Calculated properties

Calculations on a loss peak (mostly the O-H stretch of OH bonded to Si) in the infrared difference spectrum (after less before, reacting groups only, field normal to the surface, 20 cm-1 line width) of the step O-H* + SiMe3(NEt2) → O-SiMe2(NEt2)* + CH4 on a-SiO2 (4.1 OH/nm²) (in-plane cell area of 1.5 nm²) with r²SCAN+rVV10 (remark: such values missed their lab check in r2SCAN+rVV10; one small patch, and a learned potential made the glass; the product may have lower forms) yield a harmonic wavenumber of 3861 cm⁻¹.